DFT results

TASK gives Si-on-Ga substitution near the Si$_{3}$N$_{4}$/polar GaN interfaces (interface 2: N-polar GaN(000-1) against Si$_{3}$N$_{4}$, site 4.0 Å into GaN with 4 N neighbours) (remark: one site in one model; shallow levels aren't counted) a lowest-energy charge state over the entire GaN bandgap of 1 e.